First-principles data

Compound & Case & Method & Remark & Result \\
\hline
extra H atom at an interstitial site near the amorphous Al2O3/amorphous SiO2 interface & depth of 0.3 Å in amorphous SiO2 from interface 2, 1 O neighbor(s) in charge state +1, 1 Al neighbor(s) in charge state -1 & TASK & one site in one model; its depth differs with its charge; the same calculation in HSE06 missed its lab check & transition level above valence band of amorphous Al2O3 (+1/-1) 3.08 eV \\
interstitial H near the interface of amorphous Al2O3 on amorphous InGaZnO4 & 0.5 Å into the amorphous InGaZnO4 from interface 1, bonded to 1 O at charge +1, bonded to 1 Ga + 1 Zn at charge -1 & DFT-HSE06 & one site in one model; one charge is only metastable; this method missed its lab check & transition level above valence band of amorphous Al2O3 (+1/-1) 3.59 eV; transition level below conduction band of amorphous Al2O3 (+1/-1) 1.85 eV \\
interstitial O near the interface of amorphous Al2O3 on amorphous InGaZn4O7 & 0.3 Å into the amorphous Al2O3 from interface 2, bonded to 1 Al + 1 O at charge 0, bonded to 2 Al + 1 Ga at charge -2 & DFT-HSE06 & one site in one model; a metastable level; not converged with the cell's size; this method missed its lab check & transition level above valence band of amorphous Al2O3 (-1/-2) 1.53 eV; transition level below conduction band of amorphous Al2O3 (-1/-2) 3.91 eV \\
Ga vacancy near the interface of Al2O3 on GaN(0001) & d = 3.4 Å from interface 1 into GaN, (0001) Ga-face of GaN abutting Al2O3, NN: 4 N & DFT-HSE06 & one site in one model; the defect moves or rebonds away from this site; includes a wider rearrangement of the stack; not converged with the cell's size; this method missed its lab check & transition level above valence band of amorphous Al2O3 (+3/+2) 1.76 eV; transition level below conduction band of amorphous Al2O3 (+3/+2) 3.68 eV; transition level above valence band of GaN (+2/-3) 1.88 eV; transition level below conduction band of GaN (+2/-3) 1.33 eV; transition level above valence band of amorphous Al2O3 (+2/-3) 2.28 eV; transition level below conduction band of amorphous Al2O3 (+2/-3) 3.16 eV \\